Computed values

BrI₅Tl₂V in #107 | DFT-LDA | largest spin moment on one atom: 1.278 μB
Cs₂F₅Fe in #123 | B1WC | largest spin moment on one atom: 4.248 μB
VAu in P4/mmm, +1.5% uniaxial strain along [001] | r2SCAN meta-GGA (remark: doubtful) | lattice constant a: 2.705 Å | lattice constant c: 4.162 Å | mean distance to the nearest neighbour: 2.705 Å | shortest distance from Au to its first shell of neighbours: 2.705 Å
PtPd3Ni4 in I4/mmm, +3% biaxial strain in the (001) plane, other dimensions held | DFT (PBEsol) | magnetic moment: 0.5 μB/atom
CoO₆Pb₂Te in #148, +2.4% axial strain in the [0001] direction | HSE06 hybrid DFT | magnetic moment: 0.3 μB/atom
CaFeH₆Sr in #216 | MACE-MPA-0 (machine-learned potential) | lowest optical phonon at the zone centre (negative if imaginary): 160.4 cm⁻¹
Al2GeS in I-42d | HSE06 hybrid DFT | theoretical band gap: 1.8 eV
BaIr in #62 | MACE-MPA-0 (machine-learned potential) | energy relative to the R-3m structure: 42.40 meV/atom
barium nickelate (BaNiO₃) in #186, under biaxial strain of +2.25% in the (0001) plane, other dimensions fixed | DFT (PBEsol) (remark: doubtful) | energy relative to the unstrained cell: 7.967 meV/atom
In₂Pt₅Sc in #139, (001) in-plane biaxial strain of -0.75% | DFT (PBEsol) | theoretical band gap: 0.0 eV
Mg2Zn3S2Te3 in R3m | r2SCAN meta-GGA | theoretical smallest direct gap: 1.122 eV
As₂GaInORb₂ in #8, at p = 3 GPa | PET-OMAD-S+D3(BJ) (machine-learned potential) | volume: 22 Å³/atom
GaSiSnY in #123, under biaxial strain of +3% in the (110) plane, other dimensions fixed | DFT (PBEsol) | theoretical band gap: 0.0 eV
TaSn2PtS8 in P3m1 | r2SCAN+rVV10 | volume: 21 Å³/atom
InOTe₂Y in #129 | LAK | density of states within about 0.2 eV of the Fermi level: 0.368 states/eV per atom
Co₄Cu₅Ni in #10 | r2SCAN meta-GGA | magnetic moment: 0.8 μB/atom